Calculated properties

crystal, space group, functional, elastic Debye temperature θ_D [K]
Ge4Te3Se, R3m, PET-OMAD-S (machine-learned potential), 227.8
Cd2TeSe, "P-4m2, tetragonal", Stillinger-Weber (force field), 216.5
LiBiI4, "Imma, orthorhombic", PET-MAD-S 1.6+D3(BJ) (machine-learned potential), 122.2
CdInAlO4, "R3m, rhombohedral", PBE, 375.6
Pt2GeCO2, Pc, PBEsol, 291.0
PdPtTe4, C2/m, SevenNet-l3i5 (machine-learned potential), 161.2
Ca2TeSe, P4/mmm, PET-MAD-S 1.6 (machine-learned potential), 293.3
La2ScAlO6, "R-3, rhombohedral", MACE-MPA-0+D3(BJ) (machine-learned potential), 521.7